Formula  Space group  System  Method  Remark  Result  observed
Hf2NiAl3 intermetallic  R-3m, no. 166  (02-21) face  DFT-r2SCAN  -  vacuum work function 4.06 eV  -
Cd2OS  Pna21  -  DFT-HSE06  -  cell volume per atom 20.3 Å³ per atom  -
Cd2ZnSe3 (cadmium zinc selenide)  Imm2, no. 44  (130) face  r2SCAN+rVV10  -  surface energy 0.60 J m-2  -
La2Mn2Co15 intermetallic  R-3m, no. 166  -  DFT-r2SCAN  -  calculated band gap 0.00 eV  -
chalcopyrite LiInSe2  I-42d, no. 122  -  HSE06+D3  -  cell volume per atom 24.7 Å³ per atom  -
Hf2NbSi2 (hafnium niobium silicide)  P4/mbm, no. 127  -  Ziman's formula (on r2SCAN's electron-phonon coupling, with PBEsol's spin-orbit correction)  -  phonon-limited TCR at room temperature (r2SCAN, including any SOC correction) 0.381 % per K  -
Zn3BeTe4 (zinc beryllium telluride)  P-43m, no. 215  -  DD-r2SCANH with spin-orbit coupling  -  calculated band gap 2.71 eV  -
Co3Pd4 intermetallic  R-3m, no. 166  -  DFT-PBEsol  -  density 11.01 g/cc; energy relative to competing phases 78 meV atom⁻¹; Fermi-level density of states 1.34 per eV per atom  -
AuGaSn  P-6m2  (0001) surface  DFT-r2SCAN  perhaps lowered by a distortion  surface energy 0.43 J m-2  -
Ag2PbGeS4  Ama2, no. 40  -  DFT-r2SCAN  -  density 5.68 g/cc; energy relative to competing phases -1 meV atom⁻¹; E_coh 3.44 eV atom⁻¹  -
La2InTe (lanthanum indium telluride)  Cmcm, no. 63  -  Ziman's formula (on r2SCAN's electron-phonon coupling, with PBEsol's spin-orbit correction)  -  phonon-limited TCR at room temperature (r2SCAN, including any SOC correction) 0.343 % per K  -
Zn2Fe3GaO8 (zinc iron gallium oxide)  R-3m, no. 166  -  r2SCAN+U  -  heat of formation -1.80 eV atom⁻¹  -
BiIn2Te3 (bismuth indium telluride)  Immm, no. 71  -  r2SCAN+rVV10  -  average interband ε_2 from 800 to 2500 nm 38.2; mean absorption cross section per unit volume of a small sphere in water at wavelengths from 700 to 1350 nm 4.2 μm² per μm³; mean absorption cross section per unit volume of a small sphere in water at wavelengths from 400 to 700 nm 11.8 μm² per μm³  -
Mg3ZnSe4  P-43m  -  DFT-r2SCAN  -  bulk modulus B_0 53 GPa  -
Ag2BeSnS4  I-4  -  DFT-HSE06  -  calculated band gap 2.08 eV  -
Sc2InO (scandium indium oxide)  P63/mmc, no. 194  temperature: 300  DFT-r2SCAN  without scattering by electrons; metallic, and in good metals electrons carry most of the heat; the lattice part leaves out scattering by electrons, so may be too high  largest principal value of the r2SCAN BTE lattice thermal conductivity tensor at room temperature 11.38 W m-1 K-1; isotopically pure average lattice thermal conductivity at room temperature (r2SCAN, BTE) 10.06 W m-1 K-1; κ_L along a at room temperature (BTE, r2SCAN) 11.38 W m-1 K-1; component of the lattice thermal conductivity tensor along b at room temperature (DFT-r2SCAN, BTE) 11.38 W m-1 K-1; lattice thermal conductivity κ_L in the c direction at room temperature from the phonon BTE with the r2SCAN functional 7.36 W m-1 K-1  -
wurtzite BeO  -  -  HSEsol  -  calculated direct band gap 9.68 eV; density 3.09 g/cc; energy relative to competing phases -2945 meV atom⁻¹  band gap 10.6 eV, density 3.01 g/cm³ (α)
CuPt-ordered Ga0.5Al0.5As  R3m, no. 160  -  PBEsol, with HSE06's band energies  -  electron weighted mobility μ_w (mobility × DOS mass^(3/2)) 150 cm2/V·s; μ(m*_DOS/m_0)^(3/2) for holes 130 cm2/V·s; basal-plane hole mobility (tetragonal, trigonal or hexagonal crystal) 300 cm2/V·s; μ_e ∥ c in a uniaxial crystal 3500 cm2/V·s; ambipolar electron-hole mobility 511 cm2/V·s  -
ordered Ga0.2Al0.8Sb  I-4, no. 82  -  r2SCAN+rVV10  -  modulus of elasticity in shear 33 GPa; Young's modulus (Y) 82 GPa  -
Ba2ZnAs2 (barium zinc arsenide)  Ibam, no. 72  -  r2SCAN with independent particles and HSE06's gap, where absorption reaches 1 per μm  by direct transitions alone, 0.22 eV above the indirect gap  photon energy at α = 1 × 10⁴ cm⁻¹ 1.43 eV  -
Ge3P4  P-43m  -  DFT-r2SCAN  -  lattice thermal conductivity κ_L in the c direction at room temperature from the phonon BTE with the r2SCAN functional 24.62 W m-1 K-1  -
GdVO4 (gadolinium vanadium oxide)  I41/amd, no. 141  -  Meep, on r2SCAN+U with the gap of HSE06  -  WGP extinction ratio at λ = 248 nm 3.5 dB; optical transmittance of the wire grid at a wavelength of 248 nm 89 %  -
Ti4TaOs intermetallic  C2/m, no. 12  (201) face  DFT-r2SCAN  -  vacuum work function 3.73 eV  -
MgNbN2 (magnesium niobium nitride)  R-3m, no. 166  -  DFT-r2SCAN  -  cell volume per atom 10.4 Å³ per atom  -